Calculated properties

compound	space group	system	method	remark	result
Cl atom transfer from adsorbed SiCl4 to the Si-terminated NbSi2(10-12) surface, leaving SiCl3*	-	-	RPBE//rev-vdW-DF2	-	ETS relative to the gas-phase reactant 0.98 eV
amorphous WO3 slab with a surface OH density of 4.1 per nm², modeling the native oxide on tungsten	-	reaction [C2H3O2]* + MoO2Cl2 → Cl* + [C2H3O2]MoO2Cl at a full inhibitor layer of acetic acid (bound by AcOH + OH* → C2H3O2* + H2O; 3.4 per nm²), 1.46 nm² slab cell, gas phase at 10 Pa	transition-state theory on optB88-vdW//r2SCAN+rVV10	not checked against measurements; one patch of a glass that a learned potential made; with estimated vibrations	log10 k_fwd (k_fwd in s⁻¹, adsorbed reactant) at 400 °C -3.2
Ir	No. 225	interstitial bromine atom, lowest-energy site, Br coordinated by 4 Ir, Br from HBr with H2 released	PBEsol on rescaled r2SCAN geometries	not checked against measurements; the small cell strains the interstitial, raising its energy	solution energy E_sol excluding zero-point energy 11.49 eV; zero-point-corrected dissolution energy (zero-point term from r²SCAN) 11.53 eV
decomposition of surface-bound Al(CH3)F2 to surface-bound Al(CH3)F and fluorine adatom on Ru(0001)	-	-	r2SCAN+rVV10//rev-vdW-DF2	the same calculation in rev-vdW-DF2 missed its lab check	forward barrier Ea,fwd, referenced to the adsorbed reactant 1.01 eV; ETS relative to the gas-phase reactant -0.82 eV
the gas-phase ion-pair formation e⁻ + SF2 → SF⁺ + F⁻ + e⁻	-	-	B2GP-PLYP-D3(BJ)//ωB97X-D3(BJ)	not checked against measurements	thermochemical threshold at 0 K 10.41 eV
the gas-phase reaction Rh2Cl2(CO)4 → Rh2Cl2(CO)3 + CO	-	-	PBE0-D3(BJ)	not checked against measurements	enthalpy of reaction at 298 K 218.6 kJ mol⁻¹; ΔS_reaction (T = 298 K, P = 1 bar) 166 J/(mol K)
α-cristobalite SiO2(101) surface with a single-silanol density of 4.9 nm⁻²	-	reaction O-W(NtBu)2(NMe2)* + H2O → O-W(NtBu)2(OH)* + HNMe2 (co-reactant's ligand exchange; following O-H* + W(NtBu)2(NMe2)2 → O-W(NtBu)2(NMe2)* + HNMe2; the grafted W is bonded to one O of the surface), surface cell area 1.63 nm²	transition-state theory on r2SCAN+rVV10	this method missed its lab check on barriers; the products lie above the transition state	log10 of the surface reaction rate constant in s⁻¹, starting from the adsorbed state, at 300 °C 7.8; log10 of the surface reaction rate constant in s⁻¹, starting from the adsorbed state, at 400 °C 8.4
free pair of neutral fluorine and nickel atoms	-	lowest-energy state found, zero impact parameter, as a function of c.m. collision energy	scalar-relativistic Hartree-Fock	not checked against measurements	closest-approach distance at 1000 eV 0.3957 Å; closest-approach distance at 3000 eV 0.2521 Å